Computed values

[r2SCAN+rVV10] otherwise adsorbate-free AlSb(110) surface, reaction PH3(g) + Cl* → PH2* + HCl(g) (exchange with a surface group; the molecule's H atom bonds to the surface group's Cl atom, and the rest of the molecule stays on the surface) at a surface Al atom, co-adsorbed H on an adjacent Sb, slab supercell with 1.61 nm² surface area per side (remark: not checked against measurements): reactant adsorption energy (negative if bound) = -1.17 eV, reaction energy after desorption of the gaseous product, relative to the separated reactants = 1.13 eV
[r2SCAN with half a core hole] amorphous oxide of In and Zn in the atomic ratio 1:1, mean spectrum of 56 random O atoms, pristine, broadened by 1 eV, energies aligned to the experimental peak of ZnO (remark: not checked against measurements; a learned potential made the glass): peak absorption cross section at the oxygen K edge (1st peak out of 2) = 0.93 Mb, σ_peak (O K-edge, 2nd of 2 peaks) = 0.91 Mb
[rev-vdW-DF2] reaction Ru(cymene)(tmm)* → Ru(cyclo[C(C(CH3)2)CHCHC(CH3)CHCH])(tmm)* + H* on Ru(0001) precovered with 5.0 O per nm², 1.59 nm² cell, cymene: p-cymene, tmm: trimethylenemethane (remark: this method missed its lab check on clean surfaces' barriers): forward barrier Ea,fwd, referenced to the adsorbed reactant = 0.56 eV, ΔETS relative to the clean surface (gas-phase reference for both) = 0.63 eV
[LAK with a full core hole on r2SCAN geometries] a-In–Ga–Zn–O with cation ratio In:Ga:Zn = 4:2:3, O atom (of a hydroxyl; neighbours In at 2.17 Å (which has 5 O), In at 2.32 Å (6 O), In at 2.34 Å (6 O); H at 0.974 Å; 0.97 Å from the defect) at interstitial H (charge +1; as a hydroxyl; nearest metals Zn at 2.4 Å, In at 2.4 Å, In at 2.7 Å, In at 2.8 Å and In at 3.0 Å), broadened by 1 eV, energy scale aligned to the experimental peak of ZnO (remark: not checked against measurements; a learned potential made the glass): peak absorption cross section at the oxygen K edge (1st peak out of 4) = 0.98 Mb, σ_peak (O K-edge, 2nd of 4 peaks) = 1.24 Mb, O K-edge NEXAFS cross section at the 3rd of 4 maxima = 0.66 Mb, O K-edge NEXAFS peak height (absolute cross section, 4th of 4 peaks) = 0.37 Mb
[PBEsol (partly with r2SCAN force constants) + T-matrix and Boltzmann transport] bixbyite In2O3 (Ia-3), Ba on In's site, S6-symmetric In site, charge -1, no free-carrier scattering, 1e20 defects/cm³ (remark: the same calculation in r2SCAN missed its lab check on dopants that give free carriers; the defect's scattering is probably a little low; rough, as an atom is too loosely held to be harmonic): lattice thermal conductivity suppression (1 − κL/κL,0) at 300 K = 29 %, defect contribution to the thermal resistivity at 300 K = 31 m K/kW
[DLPNO-CCSD(T)/CBS//B3LYP-D4 plus ωB97M-V/SMD solvation with no outer waters and a literature proton hydration energy] aqueous deprotonation with ligand loss [Sn(C2H4O2)(OH)(H2O)2]⁺ → [Sn(C2H3O2)(OH)(H2O)] + H2O + H⁺, ligand, in any protonation state: acetate (remark: the same calculation in ωB97M-V/SMD missed its lab check; the method's mean absolute error on like measurements is 4.4 log units): dissociation constant (pKa, 25 °C) = -0.6
[RPBE//rev-vdW-DF2] the reaction cyclo[C(C)CHCHCHCH]* → CHCHC(C)CHCH* on Si-terminated HfSi(210) (axes b < c < a) (remark: not checked against measurements): reaction energy for separately adsorbed reactants and products = 0.75 eV
[r2SCAN with a full core hole] amorphous InGaZnO4 of low density (5.24 g/cm³), O atom (neighbours Zn at 1.81 Å (which has 3 O), Ga at 1.84 Å (4 O), In at 2.07 Å (4 O); 2.31 Å from the defect) at an O vacancy (charge +2; the missing O was bonded to 2 In and 2 Zn; nearest metals In at 2.4 Å, Zn at 2.4 Å, Zn at 2.5 Å, In at 2.7 Å and Ga at 3.4 Å), 1 eV broadening, energy scale calibrated to ZnO's measured peak (remark: not checked against measurements; a learned potential made the glass): peak absorption cross section at the oxygen K edge (1st peak out of 3) = 0.98 Mb, σ_peak (O K-edge, 2nd of 3 peaks) = 1.14 Mb, O K-edge NEXAFS cross section at the 3rd of 3 maxima = 0.46 Mb
[r2SCAN+rVV10 on r2SCAN geometries] MoP (P-6m2), cleavage on the (11-20) plane, WC-type structure, cut between atomic planes 1.62 Å apart, with Mo and P outermost on both sides (remark: not checked against measurements; r2SCAN probably overstates the clean faces' magnetism): rigid W_sep (both faces together, unrelaxed) = 6.27 J/m², ideal cleavage strength (rigid separation, estimated at the opening where the r2SCAN stress peaks) = 42.2 GPa
[r2SCAN] a-In–Ga–Zn–O with cation ratio In:Ga:Zn = 1:4:1, In atom (bonded to 5 O; 3.80 Å from the defect) at interstitial H (charge -1; as H on metal; nearest metals Ga at 1.6 Å, Ga at 2.1 Å, In at 3.1 Å, Ga at 3.3 Å and Ga at 3.4 Å) (remark: not checked against measurements; a learned potential made the glass; usually not the lowest form at this charge; includes a lasting rearrangement of the glass; without the cell's charged background, about 0.2 eV higher per unit of positive charge; with the core hole its sign may differ): In 1s BE shift (initial state only) vs. mean In BE of the defect-free film = 0.40 eV, defect-induced initial-state shift in the In 1s binding energy of the same atom = 0.02 eV
[r2SCAN+rVV10] F adsorbed on clean Ir(100), coverage 6.8 nm⁻², removal of one surface atom as Ir(g), A = 1.18 nm² per surface cell (remark: not checked against measurements; an upper bound): ΔE_removal at the most favorable site found, with any ligands drawn from the surface = 8.00 eV
[r2SCAN+rVV10] α-cristobalite SiO2(101), θ(F) = 4.9 nm⁻², ligand transfer F* + HBr → Br* + HF, which hands Br to a top Si atom (originally bonded to 3 O and 1 F), A = 1.63 nm² per surface cell: ΔZPE of activation from the adsorbed state = -0.02 eV, ZPE(TS) − ZPE(separated reactants) = 0.00 eV, zero-point energy correction to the pre-reaction adsorption energy = 0.02 eV, change in zero-point energy from the separated reactants to the separated products = 0.03 eV
[r2SCAN + harmonic transition-state theory] Si•(Si₂Ge) dangling bond near the HfO2/SiO2/Si0.75Ge0.25(001) interface with the Si0.75Ge0.25 held to the Si in-plane lattice, 0.4 Å into the Si0.75Ge0.25 from interface 1, the upper (001) face of Si0.75Ge0.25 against SiO2, total charge -1, reaction: Si-H + H in a bond of the channel → bare Si + H2 (remark: one path at one site in one model; the bonds that change differ from those named; only H's modes are counted; no tunnelling; the same calculation in HSE06 missed its lab check): H/D KIE for the forward step at 125 °C = 3.3, H/D KIE for the forward step at 400 °C = 2.1, KIE (kH/kD) of the reverse reaction at 125 °C = 3.8, KIE (kH/kD) of the reverse reaction at 400 °C = 2.6
[rev-vdW-DF2] reaction HI* → H* + I* on Rh(111) precovered with 1.9 (EtCp) per nm², lateral cell area: 1.57 nm² (remark: not checked against measurements): reaction energy for separately adsorbed reactants and products = -2.10 eV
[rev-vdW-DF2] diamond(111), with one H on each top C atom, band of the C-H stretch of CH bonded to three C (the higher in wavenumber of 2 such; 3 modes per cell) at the reacting site after the step C-H* + Hf(NMe2)4 → C-Hf(NMe2)3* + HNMe2, 0.9 nm² cell (remark: the product may have lower forms): intensity-weighted band center in the harmonic approximation = 2931 cm-1
[rev-vdW-DF2] reaction Me-amd* → CH3NC(CH3)NCH2* + H* on the Co/Si-terminated CoSi2(110) surface, Me-amd: N,N'-dimethylacetamidinate (remark: not checked against measurements): reaction energy for separately adsorbed reactants and products = -0.16 eV